{"formula": "SrNi₂As₂", "sg": "#139", "case": "ε_biax = +1.5% in the (100) plane", "xc": "PBEsol", "remark": "without LO-TO splitting", "highest Γ-point phonon frequency [cm^-1]": 238}
{"formula": "Cu3InSb2", "sg": "I4/mmm", "xc": "HSE06", "remark": "without LO-TO splitting", "highest Γ-point phonon frequency [cm^-1]": 215}
{"formula": "CsK2CeCl6", "sg": "R3", "xc": "r²SCAN", "remark": "without LO-TO splitting", "highest Γ-point phonon frequency [cm^-1]": 243}
{"formula": "Ga3AlAs2Sb2", "sg": "P3m1", "case": "-1% biaxial strain in the (11-20) plane", "xc": "PET-MAD-S 1.6 (machine-learned potential)", "remark": "without LO-TO splitting", "highest Γ-point phonon frequency [cm^-1]": 373}
{"formula": "CdHg₅Se₂Te₄", "sg": "#8", "case": "at p = 2 GPa", "xc": "r²SCAN", "remark": "without LO-TO splitting", "highest Γ-point phonon frequency [cm^-1]": 174}
{"formula": "post-perovskite CaSnO₃", "case": "uniaxial strain ε = -1% along [100]", "xc": "r²SCAN+D3(BJ)-ATM", "remark": "without LO-TO splitting", "highest Γ-point phonon frequency [cm^-1]": 702}
{"formula": "ordered MgSnS₀.₅Se₁.₅", "sg": "#25", "xc": "PBEsol", "remark": "without LO-TO splitting", "highest Γ-point phonon frequency [cm^-1]": 236}
{"formula": "TiVCu₂Ge₄", "sg": "#99", "xc": "PET-OMAD-S (machine-learned potential)", "remark": "without LO-TO splitting", "highest Γ-point phonon frequency [cm^-1]": 264}